We ran rev-vdW-DF2 on an ordered monolayer of the phosphonic acid C11H26NO3P (R-PO(OH)2 → RPO3H* + H*, R = 11-aminoundecyl, H* on a surface anion) on adsorbate-free GaN(101̄0) (3.04 molecules per nm², 1 per cell) (remark: this kind of calculation missed its lab check; such changes were mostly too negative; protons moved, so the layer isn't quite the equation's product) and found that its work function change upon coating (vacuum level shift, no band bending) is -0.26 eV.
When an ordered monolayer of the sulfonic acid C6H6O3S (R-SO3H → RSO3* + H*, R = phenyl, H* on a surface anion) on bare wurtzite ZnO(101̄0) (2.39 molecules per nm², 2 per cell) is calculated with optB88-vdW on rev-vdW-DF2 geometries (remark: this kind of calculation missed its lab check; such changes were mostly too negative), the work function change upon coating (vacuum level shift, no band bending) is -0.68 eV.
When an ordered monolayer of the alcohol C12H26O (R-OH → RO* + H*, R = dodecyl, H* on a surface anion) on bare monoclinic ZrO2(001) (2.48 molecules per nm², 2 per cell) is calculated with optB88-vdW on rev-vdW-DF2 geometries (remark: this kind of calculation missed its lab check; such changes were mostly too negative; the surface may rebuild to a lower form; includes a rearrangement of the surface), the work function change upon coating (vacuum level shift, no band bending) is -0.84 eV.
We ran r²SCAN+rVV10 on rev-vdW-DF2 geometries on an ordered monolayer of the aminosilane C6H17NSi (O-H* + R-SiMe2(NMe2) → O-SiMe2R* + HNMe2, R = ethyl) on 4H-SiC(0001):OH, with a 1:1 ratio of OH to top-layer Si atoms (2.04 molecules per nm², 1 per cell) (remark: this kind of calculation missed its lab check; on the hexagonally stacked one of this polytype's two terraces; such changes were mostly too negative; the uncoated slab has two close forms, which differ in work function) and found that its work function change upon coating (vacuum level shift, no band bending) is 0.06 eV.
We ran BEEF-vdW on rev-vdW-DF2 geometries on an ordered monolayer of the alcohol C8H18O (R-OH → RO* + H*, R = octyl, H* on a surface anion) on adsorbate-free RuO₂(110) (3.4 molecules per nm², 2 per cell) (remark: this kind of calculation missed its lab check; r2SCAN+rVV10's magnetism here may be an artefact; such changes were mostly too negative; without spin, though the layer may be magnetic) and found that its WF shift vs. uncoated substrate is -0.55 eV.
We ran optB88-vdW on rev-vdW-DF2 geometries on an ordered monolayer of the alcohol C18H38O (R-OH → RO* + ½ H2, R = octadecyl) on pristine (111) facet of Ir (3.93 molecules per nm², 1 per cell) (remark: this kind of calculation missed its lab check; such changes were mostly too negative; noisy by about 0.05 eV) and found that its WF shift vs. uncoated substrate is -1.22 eV.
We ran optB88-vdW on rev-vdW-DF2 geometries on an ordered monolayer of the carboxylic acid C8H8O2 (R-COOH → RCOO* + ½ H2, R = benzyl) on adsorbate-free RuAl(110) (3.99 molecules per nm², 2 per cell) (remark: this kind of calculation missed its lab check; r2SCAN+rVV10's magnetism here may be an artefact; such changes were mostly too negative; noisy by about 0.05 eV) and found that its WF shift vs. uncoated substrate is -1.14 eV.
We ran r²SCAN+rVV10 on rev-vdW-DF2 geometries on an ordered monolayer of the phosphonic acid C6H6F9O3P (R-PO(OH)2 → RPO3H* + ½ H2, R = 1H,1H,2H,2H-perfluorohexyl) on pristine (110) facet of Ta (2.61 molecules per nm², 1 per cell) (remark: this kind of calculation missed its lab check; such changes were mostly too negative) and found that its WF shift vs. uncoated substrate is -1.06 eV.
When an ordered monolayer of the carboxylic acid C7H6O2 (R-COOH → RCOO* + ½ H2, R = phenyl) on pristine (111) facet of Ag (4.63 molecules per nm², 2 per cell) is calculated with r²SCAN+rVV10 on rev-vdW-DF2 geometries (remark: this kind of calculation missed its lab check; such changes were mostly too negative), the WF shift vs. uncoated substrate is -0.72 eV.
When an ordered monolayer of the silanetriol C18H40O3Si (O-H* + R-Si(OH)3 → O-Si(OH)2R* + H2O, R = octadecyl) on hydroxylated rutile SnO2(110), with 4.7 terminal OH and 4.7 bridging OH per nm² (3.11 molecules per nm², 2 per cell) is calculated with optB88-vdW on rev-vdW-DF2 geometries (remark: this kind of calculation missed its lab check; sensitive to the slab's thickness; such changes were mostly too negative; the silanes aren't cross-linked), the work function change upon coating (vacuum level shift, no band bending) is 0.34 eV.
We ran r²SCAN+rVV10 on rev-vdW-DF2 geometries on an ordered monolayer of the thiol C12H23F3S (R-SH → RS* + ½ H2, R = 12,12,12-trifluorododecyl) on bare Pt(111) (4.28 molecules per nm², 2 per cell) (remark: this kind of calculation missed its lab check; such changes were mostly too negative) and found that its WF shift vs. uncoated substrate is -0.46 eV.
When an ordered monolayer of the phosphonic acid C12H11O3P (R-PO(OH)2 → RPO3H* + ½ H2, R = biphenyl-4-yl) on pristine (111) facet of Rh (3.22 molecules per nm², 1 per cell) is calculated with BEEF-vdW on rev-vdW-DF2 geometries (remark: this kind of calculation missed its lab check; such changes were mostly too negative), the WF shift vs. uncoated substrate is -1.17 eV.
We ran r²SCAN+rVV10 on rev-vdW-DF2 geometries on an ordered monolayer of the carboxylic acid C19H38O2 (R-COOH → RCOO* + ½ H2, R = octadecyl) on adsorbate-free TiN(100) (3.74 molecules per nm², 1 per cell) (remark: this kind of calculation missed its lab check; such changes were mostly too negative) and found that its WF shift vs. uncoated substrate is 0.25 eV.
When an ordered monolayer of the silanetriol C18H40O3Si (O-H* + R-Si(OH)3 → O-Si(OH)2R* + H2O, R = octadecyl) on hydroxylated α-Al₂O₃(11̄02) with 4.1 terminal and 4.1 bridging OH per nm² (4.11 molecules per nm², 1 per cell) is calculated with optB88-vdW on rev-vdW-DF2 geometries (remark: this kind of calculation missed its lab check; such changes were mostly too negative; the silanes aren't cross-linked), the work function change upon coating (vacuum level shift, no band bending) is -0.14 eV.
When an ordered monolayer of the carboxylic acid C7H6O2 (R-COOH → RCOO* + ½ H2, R = phenyl) on pristine (110) facet of Cu (3.72 molecules per nm², 1 per cell) is calculated with r²SCAN+rVV10 on rev-vdW-DF2 geometries (remark: this kind of calculation missed its lab check; such changes were mostly too negative; a thicker slab binds a little more weakly), the WF shift vs. uncoated substrate is -0.47 eV.
We ran r²SCAN+rVV10 on rev-vdW-DF2 geometries on an ordered monolayer of the phosphonic acid C12H11O3P (R-PO(OH)2 → RPO3H* + H*, R = biphenyl-4-yl, H* on a surface anion) on adsorbate-free AlN(101̄0) (2.59 molecules per nm², 2 per cell) (remark: this kind of calculation missed its lab check; such changes were mostly too negative; protons moved, so the layer isn't quite the equation's product) and found that its work function change upon coating (vacuum level shift, no band bending) is 1.56 eV.
We ran BEEF-vdW on rev-vdW-DF2 geometries on an ordered monolayer of the phosphonic acid C6H7O3P (R-PO(OH)2 → RPO3H* + H*, R = phenyl, H* on a surface anion) on clean h-La₂O₃(0001) surface (3.74 molecules per nm², 2 per cell) (remark: this kind of calculation missed its lab check; such changes were mostly too negative; protons moved, so the layer isn't quite the equation's product; includes a rearrangement of the surface) and found that its work function change upon coating (vacuum level shift, no band bending) is -0.11 eV.
When an ordered monolayer of the phosphonic acid C8H19O3P (R-PO(OH)2 → RPO3H* + ½ H2, R = octyl) on pristine (0001) facet of Ti (3.85 molecules per nm², 2 per cell) is calculated with r²SCAN+rVV10 on rev-vdW-DF2 geometries (remark: this kind of calculation missed its lab check; r2SCAN+rVV10's magnetism here may be an artefact; such changes were mostly too negative; a packing with broken molecules is lower, so the layer may not last; without spin, though the layer may be magnetic), the WF shift vs. uncoated substrate is -2.33 eV.
When an ordered monolayer of the sulfonic acid C12H26O3S (R-SO3H → RSO3* + ½ H2, R = dodecyl) on pristine (111) facet of Au (3.43 molecules per nm², 1 per cell) is calculated with optB88-vdW on rev-vdW-DF2 geometries (remark: this kind of calculation missed its lab check; such changes were mostly too negative; noisy by about 0.05 eV; without the herringbone reconstruction), the WF shift vs. uncoated substrate is 0.71 eV.
When an ordered monolayer of the thiol C6HF5S (R-SH → RS* + ½ H2, R = pentafluorophenyl) on adsorbate-free NiAl(110) (4.33 molecules per nm², 2 per cell) is calculated with rev-vdW-DF2 (remark: this kind of calculation missed its lab check; such changes were mostly too negative), the WF shift vs. uncoated substrate is 0.10 eV.
When an ordered monolayer of the phosphonic acid C18H39O3P (R-PO(OH)2 → RPO3H* + ½ H2, R = octadecyl) on adsorbate-free ZrN(100) (3.18 molecules per nm², 1 per cell) is calculated with r²SCAN+rVV10 on rev-vdW-DF2 geometries (remark: this kind of calculation missed its lab check; such changes were mostly too negative), the WF shift vs. uncoated substrate is 0.27 eV.
When an ordered monolayer of the carboxylic acid C7H6O2 (R-COOH → RCOO* + H*, R = phenyl, H* on a surface anion) on rutile GeO₂, clean (110) surface (3.74 molecules per nm², 2 per cell) is calculated with optB88-vdW on rev-vdW-DF2 geometries (remark: this kind of calculation missed its lab check; sensitive to the slab's thickness; such changes were mostly too negative), the work function change upon coating (vacuum level shift, no band bending) is -2.82 eV.
We ran r²SCAN+rVV10 on rev-vdW-DF2 geometries on an ordered monolayer of the alkene C13H24 (Si-H* + R-CH=CH2 → Si-CH2CH2R*, R = undec-10-enyl) on Si(111), with one H on each top Si atom (3.91 molecules per nm², 2 per cell) (remark: this kind of calculation missed its lab check; such changes were mostly too negative) and found that its work function change upon coating (vacuum level shift, no band bending) is -0.48 eV.
When an ordered monolayer of the sulfonic acid C6H6O3S (R-SO3H → RSO3* + H*, R = phenyl, H* on a surface anion) on bare tetragonal SrTiO3(001), TiO2-ended (2.2 molecules per nm², 2 per cell) is calculated with optB88-vdW on rev-vdW-DF2 geometries (remark: this kind of calculation missed its lab check; such changes were mostly too negative), the work function change upon coating (vacuum level shift, no band bending) is 0.56 eV.